Simulation summary

We ran r2SCAN on a thin (100)-oriented layer of TiGeO4 (slab thickness of about 9 Å, surface indexed in the ordered cell) and found that its ionization potential (IP) is 7.3 eV. We ran optB88-vdW on a 2D sheet of WMoSe2Te2 (space group Cm, No. 8) (thickness of 3 layers) (remark: doubtful) and found that its ionization potential (IP) is 4.9 eV. When the (100) face of BaSrCdAs2 (space group Cmc2_1, No. 36) (9.0 Å thick film) is calculated with PBEsol+D3(BJ), the ionization potential (IP) is 3.3 eV. When a 2D sheet of Sn2GeS2Se4 (space group C2/m, No. 12) (thickness of 2 layers) is calculated with HISS, the ionization potential (IP) is 6.8 eV. We ran PBEsol on the (010) face of LaPbO2Cl (space group P2_1/m, No. 11) (8.2 Å thick film) and found that its ionization potential (IP) is 5.0 eV. When the (010) surface of KTlO (space group C2/m) (7.2 Å film) is calculated with HSE06, the ionization potential (IP) is 4.0 eV. When the (010) face of Sr3As2 (space group Immm, No. 71) (8.9 Å thick film) is calculated with LDA, the ionization potential (IP) is 2.6 eV. When a sheet of CdAt2 (space group P-3m1) (3 layers) is calculated with rev-vdW-DF2, the ionization potential (IP) is 5.9 eV. When the (100) face of MgCd2O3 (space group Cmc2_1, No. 36) (5.3 Å thick film) is calculated with HSE06, the ionization potential (IP) is 6.2 eV. We ran r2SCAN+rVV10 on the (100) face of Li2SnO3 (space group Cmc2_1, No. 36) (15.1 Å thick film) and found that its ionization potential (IP) is 6.5 eV. We ran r2SCAN on the (100) surface of LiYS2 (space group I41/amd) (10.8 Å film) and found that its ionization potential (IP) is 5.6 eV. When the (010) surface of LaNbO4 (space group Cmc21) (14.6 Å film) is calculated with PBEsol, the ionization potential (IP) is 6.3 eV. When the (11-20) face of Hf2CN4 (space group P-3m1, No. 164) (8.8 Å thick film) is calculated with HSE06, the ionization potential (IP) is 5.6 eV. We ran HSE06 on the (001) face of YMoN3 (space group C2/c, No. 15) (8.6 Å thick film) and found that its ionization potential (IP) is 6.2 eV. We ran r2SCAN on the (110) face of Ca2NH (space group Fd-3m, No. 227) (8.8 Å thick film) and found that its ionization potential (IP) is 2.3 eV. We ran LDA on the (10-10) face of CuPtF6 (space group R-3, No. 148) (5.8 Å thick film) and found that its ionization potential (IP) is 8.8 eV. We ran r2SCAN on the (100) face of Ba2NiB2O6 (space group C2/m, No. 12) (12.3 Å thick film) and found that its ionization potential (IP) is 3.9 eV. We ran r2SCAN on a (001) film of Y2O3 (about 13 Å thick, with Gd for the outermost Y) and found that its ionization potential (IP) is 3.9 eV. When the (010) face of KTl2Br3 (space group Immm, No. 71) (16.4 Å thick film) is calculated with PBEsol, the ionization potential (IP) is 5.3 eV. We ran r2SCAN on the (001) face of scheelite-type NaReO4 (8.7 Å thick film) and found that its ionization potential (IP) is 8.4 eV. We ran r2SCAN on a sheet of ZrSn2Se6 and found that its ionization potential (IP) is 6.5 eV. We ran optB88-vdW on a sheet of Re2SSeTe2 (space group P-1) (1 layer) and found that its ionization potential (IP) is 5.2 eV. When the (100) face of Na2AgPO4 (space group I-42m, No. 121) (7.2 Å thick film) is calculated with r2SCAN, the ionization potential (IP) is 4.3 eV. We ran LDA on a 2D sheet of Ta2W2S7Se (space group Cm, No. 8) (1 monolayer) (remark: doubtful) and found that its ionization potential (IP) is 6.0 eV.